Computed values

Fe3Co2Ni in P-3m1, (11-20) surface, 4.0 Å film; PBE; net moment 2.15 μB per atom